First-principles data

Compound  Symmetry  Functional  Result
Fr3YF7  Cm  r²SCAN  b-axis hole effective mass 1.6 m_0; effective mass of holes at 6° to the ab-plane normal 12 m_0
KNa₂SbSe₄  #121  r2SCAN+rVV10  hole effective mass in the ab plane 2.1 m_0; c-axis hole effective mass 1.4 m_0
C₁₀H₁₂CuN₈S₂  #14  r2SCAN+rVV10  effective hole mass along a direction tilted 11° from the c axis 7.2 m_0; b-axis hole effective mass 7.9 m_0; mh at 11° to the (100) plane normal 24 m_0
NaPaTiO5  C2/c  r²SCAN  c-axis hole effective mass 0.89 m_0; b-axis hole effective mass 12 m_0
V2Fe3Ge2  R3m  r²SCAN  hole effective mass in the ab plane 1.4 m_0; c-axis hole effective mass 2.2 m_0
C₁₀H₁₈O₄Sn₂  #2  r2SCAN+rVV10  hole effective mass along a direction 28° from [111] 2.2 m_0; hole effective mass along a direction 14° from [01−1] 3.2 m_0; hole effective mass along a direction 16° from [1−1−1] 40 m_0
LaNiB3O7  Cmme  r2SCAN+U  mh* along a 8.3 m_0; c-axis hole effective mass 11 m_0
moschelite (mercury(I) iodide)  #139  r2SCAN+rVV10  hole effective mass in the ab plane 0.48 m_0; c-axis hole effective mass 2.9 m_0
Mg₃Mn₅O₄(BO₃)₄  #1  r2SCAN+U  mh* along a 2.5 m_0; b-axis hole effective mass 11 m_0
ZnIn₂Te₂S₂  #5  r2SCAN+rVV10  mh* along a 0.14 m_0; b-axis hole effective mass 1.3 m_0; hole effective mass mh* normal to the (001) plane 10 m_0
francium oxide (Fr₂O)  #166  r2SCAN+rVV10  hole effective mass in the ab plane 3.1 m_0; c-axis hole effective mass 1.9 m_0
CeCrS₃ (cerium chromium sulfide)  #62  r²SCAN  b-axis hole effective mass 2.3 m_0; c-axis hole effective mass 46 m_0